Task: estimate the r²SCAN+rVV10 result for the reaction HfCp(OMe)3 → Hf(OMe)3* + C5H5* (HfCp(OMe)3 = (cyclopentadienyl)trimethoxohafnium) on clean W(110) (1.13 nm² cell) (remark: this method missed its lab check on barriers).
Answer: activation energy from the adsorbed state 1.38 eV and ΔE‡ relative to the separated reactants -2.48 eV

Q: What does rev-vdW-DF2//r²SCAN+rVV10 give for the reaction Ru(chd)(CO)3 → Ru(chd)(CO)2* + CO (neutral ligand's displacement; chd = 1,3-cyclohexadiene) on hydroxyl-covered α-Al2O3(0001) surface bearing 15.3 bridging OH groups nm⁻² (1.37 nm² cell) (remark: not checked against measurements; a higher saddle may lie on the way; a lower path may exist; the saddle may be that of another motion)?
A: The activation barrier relative to the adsorbed state is 1.99 eV, the ΔETS with reactants at infinite separation as reference is 1.35 eV, the ΔE‡_rev (adsorbed products) is 0.22 eV and the overall kinetic barrier for reaction and desorption (largest cumulative climb between any state and a later one) is 2.01 eV.

Q: What does HSE06-D3(BJ)//r²SCAN+rVV10 give for the reaction CHO2* + H2O → HCOOH + OH* at a full inhibitor layer of HCOOH (bound by HCOOH + NH2* → CHO2* + NH3; 4.3 per nm²) on amorphous Si3N4 with 4.3 NH2 and 4.3 NH per nm² (1.16 nm² cell) (remark: r2SCAN+rVV10 missed its lab check on layers' densities and losses; its edge-sharing tetrahedra may be unusually reactive; one patch of a glass that a learned potential made; the slab has a lower form)?
A: The activation energy from the adsorbed state is 0.77 eV, the ΔE‡ relative to the separated reactants is 0.29 eV, the ΔE, separated reactants → adsorbed products is -0.23 eV, the overall energy change of reaction from isolated reactants to isolated products is -0.09 eV and the desorption energy of the gaseous by-product is 0.14 eV.

Task: estimate the RPBE//r²SCAN+rVV10 result for the etch step CHF3(g) → CHF2 (on 1 Hf and 1 O) + F (on 2 Hf) (CHF3 breaking its C-F bond) on pristine monoclinic HfO2(001) (1.06 nm² cell) (remark: not checked against measurements; the surface is metastable, as it has a lower form).
Answer: activation barrier relative to the adsorbed state 0.79 eV, saddle-point energy relative to the separated reactants 0.93 eV, barrier height for the reverse reaction 2.77 eV and overall energy barrier (largest energy rise from any state to any later state) 0.93 eV

Task: estimate the r²SCAN+rVV10 result for the reaction GaCl3(g) → GaCl2* + Cl* (dissociative adsorption; the two halves go to opposite ends of two neighbouring dimers) at whichever two nearby dimer atoms give the lowest path (bare Ge and bare Ge) on clean Ge(001)-(2×1) (2.56 nm² cell) (remark: this method missed its lab check on barriers; a higher saddle may lie on the way; a lower path may exist).
Answer: activation barrier relative to the adsorbed state 0.54 eV and ΔETS with reactants at infinite separation as reference -1.72 eV

Task: estimate the HSE06-D3(BJ)//r²SCAN+rVV10 result for the reaction Cl* + SiMe3(NMe2) → NMe2* + SiMe3Cl (SiMe3(NMe2) = (dimethylamino)trimethylsilane) on α-cristobalite SiO2(101) surface with 4.9 Cl atoms per nm² (1.63 nm² cell) (remark: r2SCAN+rVV10 missed its lab check on barriers).
Answer: activation energy from the adsorbed state 1.72 eV and ΔE‡ relative to the separated reactants 1.24 eV

Task: estimate the HSE06-D3(BJ)//r²SCAN+rVV10 result for the reaction N2H4(g) → N2H3* + H* (dissociative adsorption; N2H3 goes to the Ga rest atom and H to the Ga adatom) at an adatom and the nearest rest atom (bare Ga and bare Ga) on GaN(0001)-(2×2)-Ga_ad, clean surface (1.05 nm² cell) (remark: r2SCAN+rVV10 missed its lab check on barriers).
Answer: activation barrier relative to the adsorbed state 1.22 eV, ΔETS with reactants at infinite separation as reference -0.68 eV and reverse activation barrier Ea(rev) 0.67 eV

Task: estimate the r²SCAN+rVV10 result for the reaction B2H6(g) → BH3* + BH3(g) (dissociative adsorption) at the two atoms of one dimer (bare Si and bare Si) on Si(001)-(2×1):Cl surface, apart from the reacting sites (2.36 nm² cell) (remark: this method missed its lab check on barriers; the saddle covers only part of the step).
Answer: activation barrier relative to the adsorbed state 0.20 eV, ΔETS with reactants at infinite separation as reference -0.26 eV and overall kinetic barrier for reaction and desorption (largest cumulative climb between any state and a later one) 0.48 eV

Task: estimate the rev-vdW-DF2//r²SCAN+rVV10 result for the etch step CH3Cl(g) → CH3 (on 1 Si) + Cl (on 1 Si) (CH3Cl breaking its C-Cl bond) on clean CoSi2(111) surface terminated by a Si-Co-Si trilayer (1.10 nm² cell) (remark: not checked against measurements; a structure isn't fully relaxed; its electronic state is in doubt).
Answer: activation barrier relative to the adsorbed state 0.90 eV, saddle-point energy relative to the separated reactants 0.66 eV, barrier height for the reverse reaction 2.39 eV and overall energy barrier (largest energy rise from any state to any later state) 0.90 eV

Task: estimate the RPBE//r²SCAN+rVV10 result for the ligand transfer F* + HCl → Cl* + HF, which hands Cl to the added Al atom (originally bonded to 5 F) on α-AlF3(01-12) with an added AlF3 monomer (1.92 nm² cell) (remark: r2SCAN+rVV10 missed its lab check on barriers; a higher saddle may lie on the way; the barrier may be largely the molecule's release from another site).
Answer: activation barrier relative to the adsorbed state 1.19 eV, saddle-point energy relative to the separated reactants 0.85 eV and barrier for the reverse step, starting from the adsorbed products 0.57 eV

Task: estimate the ωB97M-V//r²SCAN+rVV10 result for the reaction O-H* + butanal → O-(butanal·H)* on amorphous MoO3 with 4.1 × 10¹⁴ OH/cm² (model of Mo native oxide) (1.46 nm² cell) (remark: r2SCAN+rVV10 missed its lab check on barriers; from a constrained structure, not a true saddle; one patch of a glass that a learned potential made).
Answer: activation energy from the adsorbed state 0.74 eV and ΔE‡ relative to the separated reactants -0.25 eV

Task: estimate the PBE0-D3(BJ) on r²SCAN+rVV10 geometries result for the reaction Si-N + NH3 → Si-NH2 + H-N of one molecule with one Si-N bond in Si4O5N2 with an amorphous structure (at one 1.71 Å bond picked as typical, with the attacked Si bonded to 1 O and 3 N, and the leaving N to 3 Si at angles of 113° and 119° to the bond) (remark: barely checked against measurements; a learned potential made the glass; other bonds change too; probably about 0.2 eV too low, to judge by coupled cluster on molecules; includes the molecule's move from another atom, where it may react more easily; the attacked bond doesn't fully break).
Answer: E_act with respect to the molecule's most favorable state next to the bond 2.55 eV

Task: estimate the r²SCAN+rVV10 result for the reaction SiH3CH3(g) → SiH2CH3* + H* (dissociative adsorption) at the two atoms of one dimer (bare Ge and bare Ge) on otherwise H-covered Si(001)-2×1 (2.36 nm² cell) (remark: this method missed its lab check on barriers).
Answer: activation barrier relative to the adsorbed state 0.51 eV, ΔETS with reactants at infinite separation as reference 0.05 eV, reverse activation barrier Ea(rev) 1.93 eV and overall activation energy, largest rise from any state to a later one 0.51 eV

Q: What does RPBE//r²SCAN+rVV10 give for the reaction EtSH → SEt* + H* (by S-H scission, on the surface's metal atoms; EtSH = ethanethiol) on TiN(100) (clean surface) (1.16 nm² cell) (remark: r2SCAN+rVV10 missed its lab check on barriers; a structure isn't fully relaxed; its electronic state is in doubt)?
A: The activation energy from the adsorbed state is 0.68 eV and the ΔE‡ relative to the separated reactants is 0.73 eV.

Task: estimate the RPBE//r²SCAN+rVV10 result for the reaction NH3(g) → NH2* + H* (dissociative adsorption) at two neighbouring atoms of a step's edge (bare Si and bare Si) on H-precovered 4H-SiC(000-1) surface with bilayer steps, bare only where the reaction needs open sites (2.62 nm² cell) (remark: r2SCAN+rVV10 missed its lab check on barriers; a spin crossing wasn't calculated).
Answer: activation barrier relative to the adsorbed state 0.03 eV and reverse activation barrier Ea(rev) 2.19 eV

Task: estimate the RPBE//r²SCAN+rVV10 result for the reaction HfCp(NMe2)3 → Hf(NMe2)3* + C5H5* (HfCp(NMe2)3 = (cyclopentadienyl)tris(dimethylamido)hafnium) on clean Mo(110) (1.12 nm² cell) (remark: r2SCAN+rVV10 missed its lab check on barriers; a higher saddle may lie on the way; crowded by its periodic images; the saddle covers only part of the step).
Answer: activation energy from the adsorbed state 0.80 eV and ΔE‡ relative to the separated reactants 1.16 eV